formula & case & method & remark & mean ICOHP per Cl–Y bond, added Cl with 3 Y neighbours [eV] & ⟨ICOBI⟩(Cl–Y), added Cl, CN_Y = 3 \\
\hline
hydroxylated bixbyite Y2O3(111), with 3.1 bridging OH per nm², after replacing 2.1 OH per nm² by Cl & 1.94 nm² cell & r²SCAN+rVV10 & from a provisional projection & -2.11 & 0.31 \\